Compound	Space group	Theory	Calculated density [g/cm^3]	Atomisation energy per atom [eV/atom]	DOS(EF) [per eV per atom]
CrCoIrPdPtZn3	P4mm, #99	r2SCAN meta-GGA	12.42	4.02	0.351